Q: What does r²SCAN, against HSE06's band edges give for tin replacing arsenic (SnAs) in Be₂Si₂As₃P [C2, no. 5]?
A: The acceptor ionization energy ΔE_A from the valence band edge is 0.83 eV, the depth of the defect's deepest level from the nearer band edge is 0.77 eV, the defect emission peak energy is 0.71 eV and the classical capture barrier is 1.08 eV.

Q: What does r²SCAN, against HSE06's band edges give for copper replacing zinc (CuZn) in wurtzite-derived WZn₃N₄?
A: The acceptor ionization energy ΔE_A from the valence band edge is 1.55 eV and the depth of the defect's deepest level from the nearer band edge is 1.55 eV.

Task: estimate the r²SCAN, against HSE06's band edges result for a silicon-on-selenium antisite defect (SiSe) in MgCu₂SiSe₃S [Cm, no. 8].
Answer: acceptor ionization energy ΔE_A from the valence band edge 1.31 eV and depth of the defect's deepest level from the nearer band edge 0.91 eV

Task: estimate the r²SCAN, against HSE06's band edges result for oxygen at an interstitial site (Oᵢ) in Ga₂Ag₂Se₃S [C2, no. 5].
Answer: acceptor ionization energy ΔE_A from the valence band edge 1.38 eV and depth of the defect's deepest level from the nearer band edge 0.26 eV

Task: estimate the r²SCAN, against HSE06's band edges result for Ti on Sn's site in Cd2SnSiP4 [I-4].
Answer: acceptor ionization energy ΔE_A from the valence band edge 1.37 eV and depth of the defect's deepest level from the nearer band edge 0.58 eV

Q: What does r²SCAN+rVV10, against HSE06's band edges give for gold replacing cadmium (AuCd) in Cd₄Se₃S [Pmn2₁, no. 31]?
A: The acceptor ionization energy ΔE_A from the valence band edge is 0.88 eV and the depth of the defect's deepest level from the nearer band edge is 0.84 eV.

Q: What does r²SCAN, against HSE06's band edges give for fluorine at an interstitial site (Fᵢ) in protoenstatite (MgSiO₃)?
A: The acceptor ionization energy ΔE_A from the valence band edge is 2.11 eV and the depth of the defect's deepest level from the nearer band edge is 2.11 eV.

Q: What does a hydrogen-like model (on r²SCAN's band mass) give for a germanium-on-arsenic antisite defect (GeAs) in Be₂Ge₂As₃P [C2, no. 5] (remark: a hydrogen-like estimate)?
A: The acceptor ionization energy ΔE_A from the valence band edge is 0.04 eV and the depth of the defect's deepest level from the nearer band edge is 0.04 eV.

Q: What does a hydrogen-like model (on r²SCAN's band mass) give for carbon at an interstitial site (Cᵢ) in Ca₆Si₂O [P2₁/c, no. 14] (remark: a hydrogen-like estimate)?
A: The acceptor ionization energy ΔE_A from the valence band edge is 0.05 eV and the depth of the defect's deepest level from the nearer band edge is 0.19 eV.

Task: estimate the a hydrogen-like model (on r²SCAN's band mass) result for nitrogen replacing sulfur (NS) in Zn₈Se₇S [F-43m, no. 216] (remark: a hydrogen-like estimate).
Answer: acceptor ionization energy ΔE_A from the valence band edge 0.12 eV and depth of the defect's deepest level from the nearer band edge 0.12 eV

Q: What does r²SCAN+rVV10, against HSE06's band edges give for fluorine at an interstitial site (Fᵢ) in BeMgTe₂ [I-42d, no. 122]?
A: The acceptor ionization energy ΔE_A from the valence band edge is 0.53 eV and the depth of the defect's deepest level from the nearer band edge is 0.53 eV.

Task: estimate the a hydrogen-like model (on r²SCAN's band mass) result for magnesium replacing gallium (MgGa) in BiGa₂P [I-42d, no. 122] (remark: a hydrogen-like estimate).
Answer: acceptor ionization energy ΔE_A from the valence band edge 0.01 eV and depth of the defect's deepest level from the nearer band edge 0.01 eV